Relaxed structures from a DFT study of interstitial Cr in Ge4SeS3 (P-1)

They can include metastable forms and reference structures, such as a clean host or a free molecule. Learned potentials proposed many of the starting structures, and made any amorphous part.

A periodic cell (CrGe32S24Se8, charge +4, atomic moments summing to 1.9 μB), relaxed in r2SCAN+rVV10 with forces of up to 0.21 eV/Å left:
65
Lattice="2.3529 -11.3034 -0.0003 -11.5463 -0.0593 -0.0006 -3.515 2.8268 -10.6645" pbc="T T T"
Ge -10.756 -4.781 -10.349
Ge -8.298 -1.332 -10.114
Ge -1.033 -7.566 -9.405
Ge -2.248 -1.729 -9.401
Ge -6.81 -7.537 -9.343
Ge -4.412 -4.628 -9.35
Ge -11.501 1.032 -9.323
Ge -5.628 0.973 -9.345
S -12.72 -5.171 -9.247
Cr -8.698 -3.736 -9.181
S -10.435 -2.108 -9.182
S -8.076 0.741 -9.151
S -3.395 -7.93 -9.085
S -9.197 -7.847 -9.103
S -4.588 -2.24 -9.091
S -13.882 0.623 -9.027
S -6.793 -5.117 -8.909
S -9.628 -4.9 -7.231
Se -7.567 -2.282 -7.216
S -3.82 -5.079 -7.009
S -5.184 0.57 -6.993
S -10.961 0.666 -6.98
Se -6.261 -7.87 -6.851
Se -0.53 -7.763 -6.915
Se -1.74 -2.145 -6.942
Ge -9.56 -7.327 -6.795
Ge -5.085 -1.847 -6.768
Ge -3.717 -7.486 -6.717
Ge -1.445 -4.644 -6.746
Ge -10.783 -1.734 -6.726
Ge -8.58 0.896 -6.678
Ge -2.791 0.982 -6.653
Ge -7.402 -4.647 -6.465
Ge -4.048 -9.598 -4.077
Ge -9.93 -9.546 -3.987
Ge -1.861 -6.816 -4.012
Ge -3.106 -1.122 -3.961
Ge -7.611 -6.832 -3.928
Ge -11.145 -3.878 -3.9
Ge -5.251 -3.921 -3.884
Ge -8.898 -1.115 -3.902
S -1.714 -9.203 -3.671
Se -10.932 -6.392 -3.685
Se -12.135 -0.767 -3.747
Se -6.365 -0.818 -3.731
S -7.501 -9.202 -3.594
S -2.918 -3.547 -3.569
Se -5.133 -6.429 -3.504
S -8.77 -3.505 -3.512
S -4.543 -9.249 -1.569
S 1.163 -9.188 -1.619
S -3.469 -0.697 -1.594
S -8.167 -6.354 -1.505
S -2.248 -6.378 -1.537
S -5.874 -3.451 -1.478
S -0.103 -3.476 -1.516
S -9.305 -0.627 -1.484
Ge -6.875 -9.613 -1.382
Ge -1.202 -9.596 -1.28
Ge -2.419 -3.967 -1.256
Ge -4.472 -6.925 -1.154
Ge 0.959 -6.811 -1.19
Ge -5.847 -0.96 -1.225
Ge -0.216 -1.014 -1.234
Ge -8.302 -3.871 -1.118

A periodic cell (CrGe32S24Se8, charge +2, atomic moments summing to 3.3 μB), relaxed in r2SCAN+rVV10 with forces of up to 0.15 eV/Å left:
65
Lattice="2.3529 -11.3034 -0.0003 -11.5463 -0.0593 -0.0006 -3.515 2.8268 -10.6645" pbc="T T T"
Ge -1.622 -6.975 -9.979
Cr -11.208 -8.568 -9.686
Ge -8.053 -1.794 -9.454
Ge -6.714 -7.434 -9.425
Ge -10.362 -4.683 -9.363
Ge -2.23 -1.904 -9.414
Ge -5.652 1.063 -9.352
Ge -4.56 -4.602 -9.312
Ge -11.228 0.807 -9.182
S -3.627 -7.79 -9.087
S -12.834 -4.886 -9.079
S -10.408 -2.246 -9.059
S -8.057 0.608 -9.056
S -6.936 -5.037 -9.037
S -4.617 -2.192 -9.04
S -9.026 -8.024 -8.886
S -13.693 0.453 -8.913
Se -0.494 -7.854 -7.324
S -9.814 -5.078 -6.993
S -5.139 0.656 -6.978
Se -6.304 -7.84 -6.902
S -4.081 -4.981 -6.94
Se -7.493 -2.202 -6.882
Se -1.744 -2.161 -6.884
S -10.829 0.505 -6.858
Ge -7.429 -4.76 -6.662
Ge -10.772 -1.915 -6.673
Ge -4.948 -1.745 -6.665
Ge -8.453 0.955 -6.67
Ge -9.667 -7.448 -6.563
Ge -3.828 -7.368 -6.648
Ge -1.702 -4.687 -6.636
Ge -2.789 1.027 -6.591
Ge -8.61 -1.367 -4.536
Ge -9.902 -9.582 -3.998
Ge -7.719 -6.775 -3.958
Ge -11.061 -3.896 -3.965
Ge -3.085 -1.107 -3.969
Ge -4.211 -9.543 -3.928
Ge -1.993 -6.712 -3.907
Ge -5.282 -3.891 -3.935
Se -10.995 -6.437 -3.757
Se -12.098 -0.77 -3.759
S -7.572 -9.205 -3.696
S -1.825 -9.126 -3.681
Se -5.187 -6.421 -3.716
S -8.658 -3.622 -3.711
Se -6.324 -0.756 -3.705
S -2.903 -3.51 -3.65
S -8.121 -6.318 -1.578
S -5.745 -3.567 -1.557
S 0.013 -3.49 -1.578
S -3.518 -0.652 -1.591
S -4.661 -9.2 -1.549
S 1.066 -9.086 -1.53
S -2.321 -6.325 -1.54
Ge -7.078 -9.471 -1.335
Ge -1.391 -9.549 -1.334
Ge -10.502 -6.668 -1.267
Ge -8.159 -3.892 -1.321
Ge -2.387 -3.9 -1.295
Ge -0.198 -1.085 -1.294
S -9.396 -0.574 -1.317
Ge -4.703 -6.778 -1.219
Ge -5.873 -1.154 -1.206

A periodic cell (CrGe32S24Se8, atomic moments summing to 2.1 μB), relaxed in r2SCAN+rVV10:
65
Lattice="2.3529 -11.3034 -0.0003 -11.5463 -0.0593 -0.0006 -3.515 2.8268 -10.6645" pbc="T T T"
Cr -12.282 -2.936 -10.638
Ge -1.123 -7.337 -9.616
Ge -8.038 -1.727 -9.531
Ge -6.839 -7.418 -9.448
Ge -4.46 -4.606 -9.403
Ge -5.72 1.101 -9.398
Ge -10.12 -4.763 -9.296
Ge -11.438 0.952 -9.302
Ge -2.308 -1.624 -9.186
S -9.2 -7.944 -9.076
S -3.48 -7.786 -9.117
S -6.901 -4.975 -9.129
S -12.605 -4.862 -9.136
S -10.407 -2.334 -9.091
S -4.588 -2.148 -9.063
S -8.122 0.682 -9.102
S -13.878 0.637 -8.985
Se -0.592 -7.67 -7.022
S -9.672 -5.101 -6.958
S -3.926 -4.977 -6.988
Se -7.537 -2.157 -6.98
S -10.905 0.569 -6.956
S -5.224 0.707 -7.005
Se -6.337 -7.797 -6.943
Se -1.769 -2.067 -6.789
Ge -9.606 -7.513 -6.704
Ge -3.805 -7.382 -6.713
Ge -7.276 -4.689 -6.747
Ge -1.586 -4.599 -6.684
Ge -10.786 -1.811 -6.654
Ge -5.066 -1.689 -6.668
Ge -8.515 0.973 -6.703
Ge -2.888 1.142 -6.599
Ge -7.648 -6.869 -3.981
Ge -1.913 -6.707 -3.965
Ge -11.108 -3.998 -3.995
Ge -5.397 -3.797 -3.963
Ge -9.883 -9.599 -3.907
Ge -4.198 -9.435 -3.925
Ge -8.831 -1.25 -3.905
Ge -3.071 -1.04 -3.871
S -7.482 -9.324 -3.758
Se -5.146 -6.319 -3.838
S -8.676 -3.711 -3.759
Se -10.913 -6.47 -3.658
Se -6.345 -0.675 -3.732
S -1.808 -9.108 -3.646
S -3.029 -3.445 -3.623
Se -12.072 -0.799 -3.616
S -4.682 -9.074 -1.567
S -7.594 -6.95 -1.555
S -2.367 -6.276 -1.636
S -0.106 -3.603 -1.612
S -5.965 -3.437 -1.558
S 1.15 -9.11 -1.53
S -9.05 -1.373 -1.472
S -3.495 -0.63 -1.526
Ge -7.116 -9.322 -1.361
Ge -8.352 -3.753 -1.437
Ge -1.217 -9.502 -1.283
Ge -4.796 -6.659 -1.319
Ge -2.487 -3.916 -1.305
Ge -11.471 -1.303 -1.158
Ge -5.88 -1.017 -1.237
Ge 0.722 -6.688 -1.146

A periodic cell (CrGe32S24Se8, atomic moments summing to 3.3 μB), relaxed in r2SCAN+rVV10 with forces of up to 0.16 eV/Å left:
65
Lattice="2.3529 -11.3034 -0.0003 -11.5463 -0.0593 -0.0006 -3.515 2.8268 -10.6645" pbc="T T T"
Ge -1.105 -7.364 -9.549
Ge -6.878 -7.408 -9.437
Ge -10.282 -4.642 -9.353
Ge -4.561 -4.569 -9.394
Ge -7.984 -1.8 -9.42
Ge -2.227 -1.827 -9.434
Ge -11.386 1.014 -9.383
Ge -5.666 1.063 -9.407
S -3.492 -7.809 -9.162
S -12.691 -5.046 -9.059
S -10.372 -2.22 -9.074
S -13.773 0.544 -9.144
S -8.018 0.621 -9.067
S -9.221 -7.866 -9.046
S -6.94 -4.991 -9.041
S -4.61 -2.179 -9.028
Se -0.568 -7.844 -7.001
S -9.788 -5.014 -6.972
S -3.996 -5.024 -7.004
S -10.887 0.609 -7.007
S -5.035 0.683 -6.979
Se -6.37 -7.805 -6.919
Ge -3.962 -7.345 -6.89
Se -7.519 -2.119 -6.901
Se -1.735 -2.149 -6.928
Ge -2.574 0.905 -6.801
Ge -1.591 -4.676 -6.68
Ge -7.407 -4.649 -6.656
Ge -10.758 -1.802 -6.691
Ge -8.506 0.951 -6.674
Ge -9.621 -7.406 -6.63
Ge -5.006 -1.76 -6.601
Cr -2.443 -8.668 -5.361
Ge -10.004 -9.507 -3.952
Ge -4.503 -9.48 -4.036
Ge -2.073 -6.474 -3.981
Ge -11.098 -3.889 -3.962
Ge -5.284 -3.831 -3.951
Ge -8.848 -1.123 -3.956
Ge -7.76 -6.802 -3.918
Ge -3.158 -1.012 -3.923
S -1.169 -9.648 -3.755
Se -11.046 -6.411 -3.766
Se -12.159 -0.738 -3.794
Se -5.247 -6.359 -3.737
S -2.908 -3.594 -3.681
S -8.715 -3.531 -3.662
Se -6.365 -0.677 -3.748
S -7.506 -9.174 -3.635
S -4.587 -9.157 -1.675
S -2.349 -6.393 -1.616
S -8.139 -6.338 -1.573
S -5.797 -3.513 -1.596
S -0.042 -3.488 -1.604
S -9.271 -0.702 -1.599
S 1.218 -9.136 -1.532
S -3.45 -0.777 -1.521
Ge -1.21 -9.593 -1.403
Ge -2.449 -3.934 -1.355
Ge -7.004 -9.579 -1.322
Ge -4.723 -6.768 -1.261
Ge 1.028 -6.723 -1.27
Ge -8.201 -3.91 -1.316
Ge -11.662 -1.117 -1.322
Ge -5.845 -1.101 -1.247

A periodic cell (CrGe32S24Se8, charge -2, atomic moments summing to 2.1 μB), relaxed in r2SCAN+rVV10 with forces of up to 0.10 eV/Å left:
65
Lattice="2.3529 -11.3034 -0.0003 -11.5463 -0.0593 -0.0006 -3.515 2.8268 -10.6645" pbc="T T T"
Cr -8.75 -5.976 -10.601
Ge -8.287 -1.691 -10.271
Ge -12.549 -7.528 -9.467
Ge -4.549 -4.591 -9.412
Ge -2.279 -1.739 -9.448
Ge -11.453 0.992 -9.422
Ge -5.846 1.146 -9.384
Ge -6.555 -7.671 -9.274
Ge -10.346 -4.646 -9.206
S -10.466 -2.32 -9.224
S -9.046 -7.869 -9.052
S -3.463 -7.74 -9.074
S -12.64 -5.103 -9.074
S -6.938 -5.112 -9.075
S -4.638 -2.166 -9.109
S -13.856 0.625 -9.079
S -8.172 0.928 -8.986
Se -7.552 -2.125 -7.08
S -3.968 -4.995 -6.991
Se -1.713 -2.137 -6.958
S -10.939 0.627 -7.026
S -5.184 0.678 -7.042
Se -0.514 -7.768 -6.886
S -9.778 -5.01 -6.903
Ge -10.726 -1.763 -6.797
Se -6.324 -7.73 -6.7
Ge -3.764 -7.394 -6.688
Ge -7.388 -4.553 -6.687
Ge -1.613 -4.649 -6.674
Ge -5.108 -1.739 -6.737
Ge -2.802 1.005 -6.698
Ge -9.565 -7.42 -6.592
Ge -8.54 1.013 -6.648
Ge -4.088 -9.584 -4.018
Ge -9.85 -9.488 -3.956
Ge -1.93 -6.757 -3.967
Ge -11.1 -3.875 -3.956
Ge -8.814 -1.156 -3.989
Ge -7.645 -6.818 -3.869
Ge -5.333 -3.948 -3.895
Ge -3.133 -1.051 -3.892
S -1.683 -9.15 -3.783
Se -6.3 -0.876 -3.834
Se -10.967 -6.383 -3.716
Se -12.139 -0.736 -3.727
S -8.724 -3.56 -3.625
S -2.986 -3.491 -3.63
S -7.478 -9.185 -3.494
Se -5.134 -6.467 -3.521
S 1.113 -9.107 -1.65
S -4.03 -9.718 -1.623
S -5.877 -3.54 -1.557
S -0.04 -3.485 -1.584
S -9.223 -0.718 -1.564
S -3.524 -0.57 -1.552
S -8.151 -6.378 -1.511
S -2.315 -6.348 -1.542
Ge -1.378 -9.437 -1.361
Ge -8.259 -3.971 -1.258
Ge -2.392 -3.949 -1.305
Ge -11.58 -1.097 -1.25
Ge 1.023 -6.763 -1.217
Ge -5.972 -0.78 -1.248
Ge -7.311 -9.658 -1.117
Ge -4.735 -6.656 -1.068

A periodic cell (CrGe32S24Se8, charge -4), relaxed in r2SCAN+rVV10 with forces of up to 0.11 eV/Å left:
65
Lattice="2.3529 -11.3034 -0.0003 -11.5463 -0.0593 -0.0006 -3.515 2.8268 -10.6645" pbc="T T T"
Cr -8.681 -5.988 -10.483
Ge -7.942 -2.093 -9.686
Ge -6.992 -7.631 -9.598
Ge -4.788 -4.487 -9.599
Ge -1.075 -7.45 -9.472
Ge -11.418 1.067 -9.53
Ge -2.263 -1.739 -9.449
Ge -5.746 1.113 -9.386
Ge -10.266 -4.789 -9.218
S -7.275 -4.625 -9.2
S -10.311 -2.407 -9.15
S -9.33 -7.839 -9.109
S -3.51 -7.754 -9.125
S -12.631 -5.098 -9.066
S -4.634 -2.094 -9.117
S -13.825 0.587 -9.082
S -8.017 0.702 -9.04
S -4.03 -4.958 -7.101
S -10.861 0.582 -7.127
Se -6.47 -7.648 -7.008
Se -1.691 -2.138 -6.957
S -5.126 0.691 -7.017
Se -0.568 -7.784 -6.869
S -9.771 -5.102 -6.863
Se -7.546 -2.093 -6.924
Ge -3.946 -7.328 -6.785
Ge -10.698 -1.803 -6.771
Ge -8.498 1.06 -6.786
Ge -1.689 -4.664 -6.698
Ge -7.374 -4.637 -6.745
Ge -5.068 -1.713 -6.698
Ge -2.764 1.009 -6.695
Ge -9.603 -7.489 -6.603
Ge -9.801 -9.48 -3.901
Ge -4.126 -9.519 -3.949
Ge -7.597 -6.857 -3.891
Ge -1.902 -6.696 -3.902
Ge -5.336 -3.965 -3.877
Ge -11.07 -3.868 -3.921
Ge -8.787 -1.145 -3.942
Ge -3.127 -1.054 -3.859
Se -6.267 -0.828 -3.871
S -1.708 -9.086 -3.742
Se -10.925 -6.381 -3.707
Se -12.119 -0.724 -3.709
Se -5.104 -6.539 -3.564
S -8.7 -3.559 -3.638
S -2.956 -3.466 -3.615
S -7.432 -9.195 -3.498
S -4.04 -9.724 -1.565
S 1.102 -9.099 -1.627
S -5.811 -3.574 -1.61
S -0.005 -3.462 -1.567
S -9.15 -0.749 -1.559
S -8.074 -6.38 -1.52
S -2.294 -6.309 -1.52
S -3.532 -0.572 -1.524
Ge -1.488 -9.442 -1.322
Ge -8.121 -3.948 -1.288
Ge -2.394 -3.917 -1.258
Ge 1.073 -6.768 -1.222
Ge -11.489 -1.072 -1.235
Ge -5.962 -0.858 -1.239
Ge -7.21 -9.543 -0.968
Ge -4.966 -6.741 -0.975

A periodic cell (CrGe32S24Se8, charge -3, atomic moments summing to 1.6 μB), relaxed in r2SCAN+rVV10 with forces of up to 0.10 eV/Å left:
65
Lattice="2.3529 -11.3034 -0.0003 -11.5463 -0.0593 -0.0006 -3.515 2.8268 -10.6645" pbc="T T T"
Cr -8.754 -5.983 -10.605
Ge -8.293 -1.691 -10.285
Ge -12.557 -7.523 -9.452
Ge -4.541 -4.59 -9.431
Ge -2.258 -1.767 -9.438
Ge -11.433 0.973 -9.403
Ge -5.847 1.151 -9.381
Ge -6.525 -7.65 -9.286
Ge -10.342 -4.653 -9.217
S -10.469 -2.324 -9.209
S -9.031 -7.877 -9.054
S -3.474 -7.733 -9.07
S -12.649 -5.1 -9.074
S -6.948 -5.097 -9.096
S -4.633 -2.163 -9.118
S -13.843 0.609 -9.077
S -8.179 0.947 -8.981
Se -7.568 -2.127 -7.064
S -3.976 -4.99 -6.994
S -10.94 0.613 -6.999
S -5.174 0.66 -7.038
Se -0.51 -7.779 -6.887
S -9.783 -5.012 -6.912
Se -1.726 -2.149 -6.931
Ge -10.726 -1.785 -6.757
Se -6.33 -7.72 -6.674
Ge -3.776 -7.384 -6.677
Ge -1.613 -4.662 -6.656
Ge -7.38 -4.565 -6.686
Ge -5.113 -1.77 -6.739
Ge -2.793 0.987 -6.699
Ge -9.552 -7.42 -6.611
Ge -8.541 1.015 -6.64
Ge -4.092 -9.587 -4.033
Ge -1.928 -6.745 -3.967
Ge -11.105 -3.853 -3.981
Ge -8.808 -1.153 -3.995
Ge -9.857 -9.482 -3.95
Ge -7.635 -6.81 -3.875
Ge -5.343 -3.951 -3.92
Ge -3.142 -1.047 -3.901
S -1.692 -9.142 -3.799
Se -6.283 -0.872 -3.841
Se -10.964 -6.366 -3.736
Se -12.133 -0.726 -3.717
S -8.722 -3.553 -3.642
S -2.988 -3.486 -3.647
S -7.488 -9.182 -3.491
Se -5.129 -6.465 -3.521
S 1.1 -9.085 -1.651
S -4.025 -9.716 -1.625
S -5.881 -3.547 -1.556
S -0.038 -3.482 -1.595
S -9.197 -0.754 -1.559
S -8.137 -6.38 -1.514
S -2.299 -6.34 -1.542
S -3.543 -0.559 -1.548
Ge -1.403 -9.433 -1.363
Ge -8.263 -3.963 -1.259
Ge -2.393 -3.929 -1.313
Ge 1.026 -6.738 -1.226
Ge -11.568 -1.083 -1.237
Ge -6 -0.781 -1.238
Ge -7.324 -9.694 -1.112
Ge -4.739 -6.655 -1.048

A periodic cell (CrGe32S24Se8, charge -1, atomic moments summing to 2.7 μB), relaxed in r2SCAN+rVV10 with forces of up to 0.11 eV/Å left:
65
Lattice="2.3529 -11.3034 -0.0003 -11.5463 -0.0593 -0.0006 -3.515 2.8268 -10.6645" pbc="T T T"
Cr -8.751 -5.957 -10.603
Ge -8.289 -1.678 -10.257
Ge -12.565 -7.52 -9.473
Ge -4.565 -4.572 -9.411
Ge -2.305 -1.743 -9.447
Ge -11.488 0.96 -9.411
Ge -5.835 1.14 -9.366
Ge -6.537 -7.704 -9.236
Ge -10.376 -4.627 -9.197
S -10.478 -2.31 -9.231
S -3.451 -7.738 -9.09
S -12.66 -5.094 -9.07
S -6.928 -5.092 -9.057
S -4.66 -2.149 -9.104
S -13.876 0.617 -9.069
S -9.068 -7.882 -9.046
S -8.183 0.961 -8.999
Se -7.565 -2.108 -7.07
S -3.978 -4.981 -6.993
Se -1.726 -2.13 -6.959
S -10.939 0.613 -7.029
S -5.209 0.695 -7.013
Se -0.505 -7.769 -6.897
S -9.79 -4.995 -6.923
Ge -10.739 -1.774 -6.797
Se -6.298 -7.738 -6.722
Ge -3.762 -7.37 -6.703
Ge -1.632 -4.631 -6.666
Ge -7.392 -4.537 -6.689
Ge -5.121 -1.73 -6.732
Ge -8.537 0.98 -6.666
Ge -2.824 1.006 -6.676
Ge -9.571 -7.41 -6.64
Ge -4.056 -9.586 -4.003
Ge -1.915 -6.768 -3.97
Ge -8.808 -1.171 -4
Ge -9.85 -9.518 -3.948
Ge -11.1 -3.88 -3.947
Ge -5.327 -3.934 -3.904
Ge -3.119 -1.061 -3.9
S -1.655 -9.157 -3.778
Ge -7.647 -6.829 -3.844
Se -6.286 -0.886 -3.82
Se -10.964 -6.39 -3.709
Se -12.132 -0.752 -3.725
S -8.723 -3.566 -3.627
S -2.977 -3.497 -3.639
S -7.468 -9.201 -3.488
Se -5.148 -6.449 -3.516
S -4.018 -9.698 -1.63
S 1.135 -9.126 -1.644
S -5.868 -3.531 -1.558
S -0.039 -3.491 -1.581
S -9.227 -0.73 -1.57
S -3.533 -0.575 -1.556
S -8.122 -6.383 -1.52
S -2.322 -6.336 -1.542
Ge -1.352 -9.445 -1.354
Ge -8.247 -3.963 -1.264
Ge -2.394 -3.934 -1.31
Ge -5.969 -0.812 -1.272
Ge 1.047 -6.771 -1.227
Ge -11.582 -1.106 -1.245
Ge -7.302 -9.679 -1.138
Ge -4.697 -6.633 -1.074

A periodic cell (CrGe32S24Se8, charge +1, atomic moments summing to 2.7 μB), relaxed in r2SCAN+rVV10 with forces of up to 0.18 eV/Å left:
65
Lattice="2.3529 -11.3034 -0.0003 -11.5463 -0.0593 -0.0006 -3.515 2.8268 -10.6645" pbc="T T T"
Cr -12.315 -2.948 -10.623
Ge -1.15 -7.383 -9.592
Ge -8.022 -1.745 -9.494
Ge -6.826 -7.435 -9.443
Ge -4.466 -4.613 -9.405
Ge -5.729 1.087 -9.381
Ge -11.442 0.967 -9.29
Ge -10.099 -4.774 -9.249
S -9.199 -7.94 -9.084
S -3.493 -7.794 -9.106
S -6.891 -4.987 -9.12
S -12.59 -4.915 -9.107
S -10.382 -2.337 -9.072
Ge -2.364 -1.616 -9.145
S -8.124 0.66 -9.095
S -4.62 -2.149 -9.045
S -13.89 0.638 -8.988
Se -0.597 -7.682 -7.014
S -3.938 -4.982 -6.998
Se -7.535 -2.162 -6.957
S -10.917 0.558 -6.964
S -5.242 0.705 -6.993
Se -6.339 -7.794 -6.933
S -9.666 -5.119 -6.939
Se -1.772 -2.065 -6.791
Ge -9.608 -7.541 -6.712
Ge -3.81 -7.388 -6.702
Ge -7.27 -4.691 -6.743
Ge -1.61 -4.609 -6.676
Ge -10.78 -1.817 -6.657
Ge -8.525 0.976 -6.706
Ge -5.071 -1.692 -6.636
Ge -2.902 1.136 -6.591
Ge -7.612 -6.903 -4.019
Ge -1.913 -6.704 -3.98
Ge -11.124 -3.979 -3.986
Ge -5.386 -3.814 -3.983
Ge -9.87 -9.594 -3.913
Ge -4.186 -9.435 -3.927
Ge -8.826 -1.241 -3.942
Ge -3.082 -1.044 -3.877
Se -5.12 -6.335 -3.833
S -8.688 -3.703 -3.756
S -7.459 -9.352 -3.749
S -1.796 -9.102 -3.66
Se -10.914 -6.459 -3.685
Se -6.349 -0.676 -3.743
S -3.026 -3.447 -3.633
Se -12.084 -0.799 -3.649
S -4.663 -9.058 -1.564
S -7.593 -6.922 -1.58
S -2.342 -6.272 -1.634
S -0.098 -3.591 -1.61
S -5.959 -3.415 -1.574
S 1.143 -9.122 -1.541
Ge -8.331 -3.632 -1.454
S -9.07 -1.297 -1.494
S -3.496 -0.628 -1.535
Ge -1.231 -9.502 -1.297
Ge -7.078 -9.277 -1.338
Ge -4.757 -6.643 -1.308
Ge -2.485 -3.91 -1.31
Ge 0.72 -6.718 -1.201
Ge -11.502 -1.29 -1.198
Ge -5.872 -0.998 -1.244

A periodic cell (CrGe32S24Se8, charge +3, atomic moments summing to 2.6 μB), relaxed in r2SCAN+rVV10 with forces of up to 0.23 eV/Å left:
65
Lattice="2.3529 -11.3034 -0.0003 -11.5463 -0.0593 -0.0006 -3.515 2.8268 -10.6645" pbc="T T T"
Ge -10.739 -4.797 -10.304
Ge -8.254 -1.361 -10.039
Ge -1.05 -7.562 -9.415
Ge -6.819 -7.526 -9.357
Ge -4.467 -4.606 -9.364
Ge -2.264 -1.734 -9.415
S -12.75 -5.185 -9.263
Ge -11.499 1.028 -9.32
Ge -5.651 0.989 -9.334
S -3.405 -7.915 -9.077
S -9.201 -7.842 -9.094
S -4.629 -2.215 -9.11
S -10.458 -2.118 -9.112
S -8.094 0.769 -9.107
S -13.885 0.62 -9.039
S -6.831 -5.118 -8.874
Cr -8.762 -3.749 -8.939
S -9.63 -4.944 -7.058
Se -7.577 -2.283 -7.078
S -3.846 -5.065 -7.033
S -5.187 0.578 -6.981
S -10.976 0.684 -6.969
Se -6.271 -7.868 -6.861
Se -0.533 -7.767 -6.922
Se -1.785 -2.139 -6.939
Ge -9.563 -7.387 -6.764
Ge -1.479 -4.64 -6.764
Ge -5.066 -1.841 -6.769
Ge -3.728 -7.469 -6.712
Ge -10.835 -1.713 -6.696
Ge -8.582 0.904 -6.671
Ge -2.799 0.986 -6.66
Ge -7.361 -4.667 -6.391
Ge -4.075 -9.594 -4.061
Ge -9.935 -9.549 -3.992
Ge -7.594 -6.844 -3.976
Ge -1.848 -6.786 -3.999
Ge -3.101 -1.123 -3.975
Ge -11.09 -3.883 -3.916
Ge -5.242 -3.917 -3.94
Ge -8.871 -1.146 -3.918
S -1.732 -9.186 -3.68
Se -10.9 -6.399 -3.707
Se -5.112 -6.432 -3.705
Se -12.135 -0.763 -3.743
Se -6.351 -0.815 -3.74
S -7.507 -9.21 -3.609
S -2.913 -3.544 -3.636
S -8.71 -3.536 -3.521
S -4.552 -9.232 -1.612
S 1.157 -9.186 -1.627
S -2.258 -6.359 -1.583
S -3.477 -0.685 -1.604
S -8.105 -6.382 -1.501
S -5.804 -3.488 -1.484
S -0.044 -3.48 -1.543
S -9.289 -0.638 -1.499
Ge -6.868 -9.615 -1.391
Ge -1.222 -9.579 -1.303
Ge -4.555 -6.839 -1.282
Ge -2.4 -3.933 -1.297
Ge 0.99 -6.804 -1.216
Ge -5.844 -0.992 -1.235
Ge -0.179 -1.043 -1.233
Ge -8.223 -3.896 -1.138

A periodic cell (CrGe32S24Se8, charge +3, atomic moments summing to 2.6 μB), relaxed in r2SCAN+rVV10 with forces of up to 0.19 eV/Å left:
65
Lattice="2.3529 -11.3034 -0.0003 -11.5463 -0.0593 -0.0006 -3.515 2.8268 -10.6645" pbc="T T T"
Ge -10.348 -4.608 -9.584
Ge -1.127 -7.502 -9.459
Ge -7.956 -1.711 -9.463
Ge -6.79 -7.473 -9.44
Ge -4.576 -4.53 -9.375
Ge -2.449 -1.602 -9.438
Ge -5.746 1.07 -9.358
Ge -11.629 1.042 -9.319
S -9.22 -7.902 -9.165
S -12.736 -5.036 -9.207
S -10.431 -2.179 -9.178
S -3.489 -7.813 -9.07
S -6.922 -5.029 -9.129
S -4.742 -2.126 -9.059
S -13.97 0.713 -9.04
S -8.127 0.665 -9.04
S -9.736 -5.05 -7.113
S -4.083 -4.952 -7.039
Se -7.617 -2.17 -6.958
Se -1.897 -2.044 -6.966
S -11.026 0.697 -7.044
S -5.243 0.699 -6.977
Se -6.364 -7.809 -6.924
Se -0.606 -7.671 -6.945
Ge -9.624 -7.494 -6.761
Ge -7.313 -4.669 -6.75
Ge -3.852 -7.382 -6.704
Ge -1.766 -4.536 -6.746
Ge -8.592 0.974 -6.674
Ge -10.998 -1.657 -6.65
Ge -5.126 -1.698 -6.635
Ge -2.893 1.104 -6.602
Ge -10.821 -4.139 -4.96
Ge -9.906 -9.512 -3.998
Ge -4.144 -9.515 -4.024
Ge -7.619 -6.87 -3.998
Ge -3.195 -1.056 -3.958
Ge -1.903 -6.643 -3.928
Ge -5.421 -3.877 -3.916
Ge -8.957 -1.19 -3.931
Se -12.195 -0.757 -3.808
Se -6.426 -0.764 -3.756
S -7.516 -9.26 -3.696
S -1.764 -9.076 -3.7
Se -5.13 -6.392 -3.742
Se -10.908 -6.293 -3.681
S -8.848 -3.646 -3.709
S -3.058 -3.453 -3.638
Cr -9.815 -4.835 -1.889
S 1.128 -9.253 -1.557
S -4.594 -9.213 -1.64
S -8.04 -6.408 -1.582
S -2.295 -6.293 -1.566
S -9.282 -0.76 -1.58
S -3.548 -0.598 -1.595
S -0.12 -3.407 -1.537
S -5.741 -3.424 -1.437
Ge -6.978 -9.627 -1.35
Ge -1.319 -9.502 -1.346
Ge -4.657 -6.795 -1.272
Ge -2.461 -3.893 -1.281
Ge -11.662 -1.092 -1.286
Ge -5.905 -0.981 -1.264
Ge 1.257 -7.123 -0.631
Ge -7.78 -3.891 -0.466
